First-principles data

Formula  Space group  Theory  C11 [GPa]  C12 [GPa]  C13 [GPa]  C22 [GPa]  C23 [GPa]  C33 [GPa]
orthorhombic HfPt₆Zn₅  Cmmm, #65  r²SCAN  266  169  155  270  159  263
orthorhombic VMo₂Si  Ama2, #40  r²SCAN  479  136  136  434  173  435